DFT results

| Formula | Space group | Method | Density [g/cm³] | Energy above competing phases [meV/atom] | Cohesive energy [eV/atom] |
|---|---|---|---|---|---|
| monoclinic GaAlGeO$_{5}$ | Cc, monoclinic | r²SCAN | 5.53 | 31 | 5.41 |